First-principles data

r2SCAN gives half-Heusler PdMgSb a pressure coefficient of the highest-frequency mode of 5.1 cm-1/GPa, a mode Grüneisen parameter of the highest-frequency phonon of 2.07, a lowest mode Grüneisen parameter γ_i, excluding modes below 50 cm-1 of 2.07 and an elastic bulk modulus of 90 GPa.